First-principles data

HSE03 gives Fe substituting for Pt (site 1 of 2) in a sheet of TiSnPt2Se8 (1 in 6) a calculated widest gap near the Fermi level of 0.688 eV, a calculated gap between filled and empty levels of 0.688 eV, a net spin moment of the cell of 2 μB and a largest spin moment on one atom of 2.600 μB.
r2SCAN predicts that a (010)-oriented surface of orthorhombic Y3C [Immm, #71] (5.0 Å slab) has a mean distance to the nearest neighbour of 2.352 Å, a distance between the film's outermost nuclei of 2.502 Å and a shortest distance between two atoms of 2.250 Å.
MACE-MPA-0 (machine-learned potential) predicts that Al substituting for Ga (site 6 of 6) in Ga6NP2As3 [Pm] (1 in 12) has a substitution energy of -0.33 eV.
PBEsol predicts that tetragonal K2LaReN4 [I-4, #82] has a lowest optical phonon at the zone centre (negative if imaginary) of 22.92 cm⁻¹.
r2SCAN predicts that trigonal InGa4AlN6 [P3, #143] has a lattice constant a of 5.601 Å, a lattice constant c of 5.235 Å, a density of 5.892 g/cm³, a mean distance to the nearest neighbour of 1.938 Å and a mean distance from N to its 4 nearest neighbours of 1.978 Å.
r2SCAN gives a (10-10)-oriented surface of trigonal Ti2TaC2N [P-3m1, #164] (5.3 Å slab) a density of states within about 0.2 eV of the Fermi level of 0.490 states/eV per atom.
PBEsol predicts that hexagonal MgPbSSe [P-6m2, #187] has a lowest optical phonon at the zone centre (negative if imaginary) of 37.84 cm⁻¹.
HSE06 gives a neutral Se-on-Pd antisite defect in monoclinic Ba4PdSeI2 [P2/m, #10] (simulation box of 32 atoms) a density of states within about 0.4 eV of the Fermi level of 0.580 states/eV per atom.
PBEsol gives P substituting for Se (site 2 of 2) in Y4InSe3 [I4/mmm] (1 in 15) a density of states within about 0.4 eV of the Fermi level of 0.314 states/eV per atom.
HSE06 predicts that orthorhombic TaMo3 [Immm, #71] has a volume of 15.9 Å³ per atom.
PBEsol predicts that a neutral O vacancy (3-fold site) in LiO2 [P21/c] (24-atom cell) has a mean outward shift of the defect site's first shell of neighbours of 0.137 Å and a largest shift of a host atom of 0.470 Å.
r2SCAN predicts that Hg on the Al site (3-fold site) in rhombohedral Ga2Al2N3P [R3m, #160] (1 out of 8) has a substitution energy of 3.07 eV.
HSE12 gives a (010)-oriented surface of orthorhombic Y2IrNi [Amm2, #38] (11.6 Å slab) a density of states within about 0.2 eV of the Fermi level of 0.437 states/eV per atom.
LDA+SOC predicts that a (010)-oriented surface of monoclinic Hf4Zr2CN5 [C2/m, #12] (9.6 Å slab) has a calculated band gap of 0.00 eV.
PBEsol predicts that a neutral vacant Sr site in tetragonal Sr2Au4InGa3 [P-4m2, #115] (30-atom simulation cell, with respect to the elemental phases) has a formation energy of 3.44 eV.
optPBE-vdW predicts that a neutral vacant La site (20-fold site) in triclinic LaPt5Sb [P-1, #2] (42-atom simulation cell, with respect to the elemental phases) (remark: doubtful: it includes the strain energy of another functional's geometry) has a formation energy of 5.65 eV.
PBEsol predicts that a (100)-oriented surface of orthorhombic Zr2CSi [Pmn21, #31] (8.0 Å slab) has a surface energy of 1.76 J/m².
BEEF-vdW gives a neutral Rh vacancy in RhCu4 [I4/m] (30-atom cell, Rh-rich) (remark: doubtful: it includes the strain energy of another functional's geometry) a formation energy of 0.35 eV.
WC predicts that a neutral Cd interstitial in MgCd5Te6 [P-4m2] (24-atom cell) has a calculated gap between filled and empty levels of 0.000 eV.
SevenNet-0 (machine-learned potential) predicts that Ba2Bi2O2Te3 [C2/m] (remark: without LO-TO splitting) has a highest zone-center phonon frequency of 473 cm⁻¹.
HISS gives the (001) surface of Hf6Fe5Ni [Immm] (19.8 Å film) (remark: doubtful: it includes the strain energy of another functional's geometry) a surface energy of 3.05 J/m².
r²SCAN+SOC predicts that a neutral vacant Pd site in rhombohedral LaPdAuAg [R3m, #160] (32-atom simulation cell, with respect to the elemental phases) (remark: doubtful: it includes the strain energy of another functional's geometry) has a formation energy of 0.83 eV.
PBEsol predicts that a (100)-oriented surface of tetragonal GdZnAsO [P4/nmm, #129] (3.9 Å slab) has a surface energy of 0.84 J/m².
SOGGA predicts that Al on the Zn site in monoclinic La6Ru2Zn [C2/m, #12] (1 out of 4) has a density of states within about 0.4 eV of the Fermi level of 1.017 states/eV per atom.
PBEsol+DMFT gives Al on the Mn site in defect chalcopyrite manganese gallium selenide (1 out of 5) a largest lasting moment of a d shell in the paramagnet of 4.780 μB and a largest instantaneous moment of a d shell of 4.804 μB.
PBEsol gives a thin film exposing the (110) face of BaY2Ag3 (thickness ≈ 8 Å, indices referred to the ordered cell, Ca substituted for the outermost Ba) a mean distance to the nearest neighbour of 3.021 Å, a height between the outermost atoms of 5.240 Å and a distance from a replaced site to the nearest atom of the rest of the film of 3.411 Å.
r2SCAN predicts that a neutral Sn-on-Ge antisite defect in monoclinic GeSi3C3Sn [Pm, #6] (simulation box of 32 atoms) has a mean outward shift of the defect site's first shell of neighbours of 0.123 Å and a largest shift of a host atom of 0.140 Å.
HSE06 predicts that the (010) surface of Ba2AuCu [Amm2] (6.8 Å film) has a work function of 2.88 eV.
r²SCAN+D3(BJ) gives triclinic C3NH5Br [P-1, #2] (remark: doubtful) a mean electron effective mass of 2.38 electron masses.
PBEsol predicts that Zr on the Nb site (8-fold site) in tetragonal Nb5W4 [I4/mmm, #139] (1 out of 15) has a density of states within about 0.4 eV of the Fermi level of 0.813 states/eV per atom.
r2SCAN gives Ta substituting for Nb (site 1 of 3) in Nb3V2CN4 [P3m1] (1 in 12) a lattice constant a of 2.897 Å, a lattice constant c of 13.89 Å, a mean distance from the doped site to its 6 nearest neighbours of 2.196 Å and a change in volume per atom of -0.016 %.
PBEsol predicts that Sb on the Ni site in cubic V3Ni [Pm-3n, #223] (1 out of 8) has a density of states within about 0.4 eV of the Fermi level of 1.282 states/eV per atom.